r2SCAN+rVV10 run on triclinic vanadyl arsenate [P-1] finished: magnetic moment = 0.0 μB/atom
DFT-r2SCAN run on rhombohedral lutetium monoselenide [R3m] finished: magnetic moment = 0.0 μB/atom
r2SCAN+rVV10 run on hexagonal tin [P6/mmm] finished: magnetic moment = 0.0 μB/atom
HSEsol run on trigonal InGaTeO₆ [P321] finished: magnetic moment = 0.0 μB/atom